With PBE+D3(BJ), we obtain for a sulfur dopant on a selenium site (site 2 of 3) in trigonal SnPt2Se6 (space group P-3m1, trigonal) (substituted fraction x = 1/24) a density of states within about 0.4 eV of the Fermi energy of 0.208 states/eV per atom.
Calculations on trigonal ordered Ge0.75Sn0.25(10-10) (space group P-3m1, trigonal) (3.6 Å thick hydrogen-passivated film) with GGA-PBEsol yield an electron affinity of 3.62 eV.